ThSi2-type YSi2 (I41/amd) by DFT-PBEsol => cell length a 3.915 Å, c-axis lattice parameter 14.63 Å; vs measured: a = 4.04, c = 13.42 Å (alpha-ThSi2 type)
Rh₂Ru (I4/mmm, tetragonal) by DFT-r2SCAN => cell length a 2.681 Å, c-axis lattice parameter 11.39 Å
ordered Mg₀.₂Hg₀.₈Te (Cm, monoclinic), Br substitutional on Te (Br_Te) (site 5 of 5), 1/15 substitution by DFT-r2SCAN => cell length a 15.39 Å, b-axis length 4.686 Å, c-axis lattice parameter 11.36 Å, average bond length at the dopant site (4 nearest neighbors) 3.140 Å, volume change per atom 1.376 %
PbSe2 (I4/mcm), V substituting for Pb, 12.5% V by DFT-r2SCAN => cell length a 6.400 Å, c-axis lattice parameter 7.711 Å, average bond length at the dopant site (8 nearest neighbors) 2.857 Å, volume change per atom -3.519 %
PdCa₄N₂ (Cmcm, orthorhombic), As substitutional on N (As_N), As doping level: 12.5% by DFT-r2SCAN => cell length a 3.738 Å, b-axis length 12.21 Å, c-axis lattice parameter 12.53 Å, average bond length at the dopant site (6 nearest neighbors) 2.886 Å, volume change per atom 4.566 %
FeRuTaSc (F4̄3m, cubic), Hf substitutional on Ta (Hf_Ta), 1/8 substitution by DFT-r2SCAN => cell length a 6.247 Å, average bond length at the dopant site (8 nearest neighbors) 2.746 Å, volume change per atom 0.635 %
V3Al (Pm-3n) by DFT-r2SCAN => cell length a 4.786 Å, crystal density 5.447 g cm⁻³, average nearest-neighbor distance ⟨dNN⟩ 2.464 Å, average distance between Al and its 12 nearest neighbours 2.676 Å; vs measured: a = 4.829 Å (A15)
Pt₂TaMg (P4/mmm, tetragonal) by DFT-r2SCAN => cell length a 2.876 Å, c-axis lattice parameter 7.651 Å, crystal density 15.62 g cm⁻³, average nearest-neighbor distance ⟨dNN⟩ 2.783 Å, shortest nearest-neighbor distance 2.775 Å
AlRuZr (P31m, trigonal) by DFT-r2SCAN => cell length a 7.289 Å, c-axis lattice parameter 3.322 Å
Ga3AlB11P15 (P1) by DFT-HSE06 => cell length a 5.827 Å, b-axis length 8.235 Å, c-axis lattice parameter 8.990 Å
tetragonal perovskite RuSrO₃ (I4/mcm, tetragonal), Lu substitutional on Ru (Lu_Ru), 1/8 substitution by DFT-r2SCAN => cell length a 5.561 Å, c-axis lattice parameter 8.035 Å, average bond length at the dopant site (6 nearest neighbors) 2.111 Å, volume change per atom 2.421 %
LiNaSeO₄ (I4̄, tetragonal) by DFT-HSE06 => cell length a 5.240 Å, c-axis lattice parameter 7.669 Å
Cs₂SeF₂Cl₄ (I4/mmm, tetragonal), Al substitutional on Se (Al_Se), 1/4 substitution by DFT-r2SCAN => cell length a 7.019 Å, c-axis lattice parameter 10.40 Å, average bond length at the dopant site (2 nearest neighbors) 1.743 Å, volume change per atom -2.017 %
Au13In3 (P-6m2) by DFT-r2SCAN => cell length a 5.914 Å, c-axis lattice parameter 9.606 Å
Zn₂MgO₃ (Amm2, orthorhombic) by r²SCAN+rVV10 => cell length a 4.315 Å, b-axis length 3.451 Å, c-axis lattice parameter 17.89 Å
2H-WSe2 (P63/mmc) by rVV10 => cell length a 3.352 Å, c-axis lattice parameter 13.18 Å; vs measured: a = 3.28 Å
Al6PAs5 (C222) by DFT-r2SCAN => cell length a 5.647 Å, b-axis length 16.91 Å, c-axis lattice parameter 5.647 Å
rock-salt SnTe (Fm3̄m, cubic), S substitutional on Te (S_Te), S doping level: 3.7% by DFT-r2SCAN => cell length a 6.409 Å, average bond length at the dopant site (6 nearest neighbors) 3.132 Å, volume change per atom 1.543 %
ordered Sr₀.₇₅Ca₀.₂₅Ag (P4/mmm, tetragonal), Cd substitutional on Ag (Cd_Ag), 1/16 substitution by DFT-r2SCAN => cell length a 5.461 Å, c-axis lattice parameter 7.694 Å, average bond length at the dopant site (14 nearest neighbors) 3.569 Å, volume change per atom 0.640 %
PtSn₂NbTe₈ (P2/m, monoclinic) by r²SCAN+D3(BJ) => cell length a 6.040 Å, b-axis length 8.103 Å, c-axis lattice parameter 7.274 Å, crystal density 7.212 g cm⁻³, average nearest-neighbor distance ⟨dNN⟩ 2.777 Å, ∠(a, c) of the conventional cell 90.21 deg
2H-WS2 (P63/mmc), Mg substituting for W, 1 in 8 by r²SCAN+D3(BJ) => cell length a 3.216 Å, c-axis lattice parameter 12.26 Å, average bond length at the dopant site (6 nearest neighbors) 2.477 Å, volume change per atom 1.893 %
Co₄Fe₃ (R3̄m, rhombohedral), Cu substitutional on Co (Cu_Co) (site 2 of 2), 1/16 substitution by DFT-r2SCAN => cell length a 4.006 Å, c-axis lattice parameter 17.17 Å, average bond length at the dopant site (14 nearest neighbors) 2.620 Å, volume change per atom 0.307 %
ordered Zr₀.₅Ti₀.₅I₂, two-dimensional structure by DFT-r2SCAN => cell length a 3.764 Å, b-axis length 6.822 Å, height difference Δz between the highest and lowest atoms 4.234 Å
Pt₃S₂Se₂Te₂ (C2/m, monoclinic) by DFT-PBEsol => cell length a 12.29 Å, b-axis length 3.767 Å, c-axis lattice parameter 8.694 Å, crystal density 8.915 g cm⁻³, average nearest-neighbor distance ⟨dNN⟩ 2.466 Å, ∠(a, c) of the conventional cell 100.4 deg
Ca4LuB3O10 (Cm), Ge substituting for B (site 2 of 2), 1 in 6 by DFT-r2SCAN => cell length a 8.122 Å, b-axis length 15.98 Å, c-axis lattice parameter 3.529 Å, average bond length at the dopant site (3 nearest neighbors) 1.763 Å, volume change per atom 2.863 %
AlSr₂GeP (P2₁/m, monoclinic) by DFT-HSE06 => cell length a 7.561 Å, b-axis length 4.257 Å, c-axis lattice parameter 9.338 Å, crystal density 3.536 g cm⁻³, average nearest-neighbor distance ⟨dNN⟩ 2.603 Å, ∠(a, c) of the conventional cell 107.1 deg
MgS (P6₃mc, hexagonal), P substitutional on S (P_S) (site 2 of 3), 1/24 substitution by DFT-r2SCAN => cell length a 4.002 Å, c-axis lattice parameter 19.64 Å, average bond length at the dopant site (4 nearest neighbors) 2.530 Å, volume change per atom 0.527 %
Ba2La2ZnW2O12 (R-3), Ta substituting for W, 1 in 4 by DFT-r2SCAN => cell length a 5.705 Å, c-axis lattice parameter 27.51 Å, average bond length at the dopant site (6 nearest neighbors) 1.992 Å, volume change per atom 0.433 %
GaAlPAs (P3m1) by DFT-HSE06 => cell length a 3.930 Å, c-axis lattice parameter 6.465 Å, crystal density 3.890 g cm⁻³, average nearest-neighbor distance ⟨dNN⟩ 2.394 Å, shortest nearest-neighbor distance 2.378 Å
ZnAg₂Ca₃ (C2/m, monoclinic), Li substitutional on Ag (Li_Ag), 1/8 substitution by DFT-PBEsol => cell length a 5.144 Å, b-axis length 15.47 Å, c-axis lattice parameter 3.652 Å, average bond length at the dopant site (8 nearest neighbors) 3.232 Å, volume change per atom 1.300 %
TiNb2WC2 (Pm) by DFT-r2SCAN => cell length a 4.869 Å, b-axis length 3.071 Å, c-axis lattice parameter 10.68 Å
ordered Hf₀.₅Ti₁.₅Al (P3̄m1, trigonal), Nb substitutional on Hf (Nb_Hf), 1/6 substitution by DFT-r2SCAN => cell length a 4.595 Å, c-axis lattice parameter 5.626 Å, average bond length at the dopant site (14 nearest neighbors) 2.966 Å, volume change per atom -0.618 %